First-principles data

formula & space group & system & functional & remark & computed energy gap [eV] \\
\hline
Hf$_{4}$MoPd(110) surface & No. 123 & d$_{slab}$ = 9.4 Å & DFT-HSE06 & - & 0.0 \\
BaBi$_{2}$O$_{4}$ & No. 166 & 2D form, 1-layer-thick film & TASK & - & 4.1 \\
Ti$_{3}$MoCo$_{2}$Si$_{3}$(010) surface & No. 38 & d$_{slab}$ = 10.7 Å & DFT-HSE06 & - & 0.0 \\
MnCoZn2 & I4/mmm & - & DFT (LDA) & - & 0.0 \\
WCr$_{3}$ & - & film with its surfaces parallel to the (110) planes, thickness ≈ 8 Å, Fe substituted for the outermost Cr & DFT-r2SCAN & doubtful & 0.0 \\
Sc6ZnCd4Si & Amm2 & - & DFT-HSE06 & - & 0.0 \\
Sc$_{3}$Ta$_{2}$NbC$_{6}$ & - & film with its surfaces parallel to the (010) planes, ~14 Å thick ({11-20} of the parent hexagonal lattice), outermost Sc replaced by Y & HISS & - & 0.0 \\
Au$_{3}$TaSe$_{4}$ & No. 215 & - & M06 & - & 1.9 \\
Sb4Te3 & R-3m & (11-20) surface, 8.6 Å film & DFT-HSE06 & - & 0.2 \\
Ti$_{5}$Te$_{4}$(101) surface & No. 87 & d$_{slab}$ = 3.4 Å & DFT (LDA) & - & 0.0 \\
Ca2PdAu & - & (110) film, about 10 Å thick, with Ba for the outermost Ca & DFT-r2SCAN & - & 0.0 \\
HfTi2SiC4 & P3m1 & - & HISS & - & 1.7 \\
MoGaO$_{3}$ & No. 15 & - & DFT-HSE06 & not the ground state; doubtful: the run may have ended in a false, metastable or unconverged electronic or spin state & 2.0 \\
HgZnSSe(110) surface & No. 17 & d$_{slab}$ = 16.3 Å & DFT-r2SCAN & - & 1.2 \\
Co4GaSe8 & F-43m & (001) surface, 10.0 Å film & DFT-HSE06 & - & 0.0 \\
In$_{3}$AsSb$_{2}$ & No. 36 & - & DFT-r2SCAN & - & 0.0 \\